1. α-cristobalite SiO2(101) with 4.9 single silanols per nm², band of the Si-O stretch of OH bonded to Si (mixed with the motion of the slab's own bonds; bend of OH bonded to Si; the higher in wavenumber of 2 such; 8 modes per cell) at the reacting site before the step O-MoOCl3* + H → O-MoOCl2* + HCl (earlier: MoOCl4 binds at O-H and loses Cl as HCl), 1.6 nm² cell: rev-vdW-DF2 d_avg of the bonds involved in the stretching mode 1.638 angstrom